{"formula": "Nb substituting for one Si atom at a depth of 0.4 Å in Si-terminated TaSi2(10-12)", "xc": "rev-vdW-DF2", "height of Nb relative to the top atomic plane of the clean surface [Å]": -0.06, "shift of Nb from its lattice site [Å]": 0.40, "nearest Nb–Si separation [Å]": 2.60, "nearest Nb–Ta separation [Å]": 2.76, "QTAIM charge of Nb [e]": 0.41, "maximum displacement of the host atoms [Å]": 0.28}